First-principles data

| Crystal | System | Theory | Saddle-point distance R(N···H) of the bond formed in the reaction [angstrom] | TS bond length of the scissile C-H bond [angstrom] | Lower bound on the imaginary frequency of the transition state [cm-1] |
|---|---|---|---|---|---|
| hydroxylated α-cristobalite SiO2(101) (single silanols, 4.9 OH/nm²) | reaction O-InMe2* + NH2 → O-InMe(CH2)* + NH3 (hydrogen abstraction by a radical; following O-H* + InMe3 → O-InMe2* + CH4; the grafted In is bonded to one O and one OH of the surface), slab area 1.63 nm² per cell | r2SCAN+rVV10 | 1.31 | 1.29 | 1382 |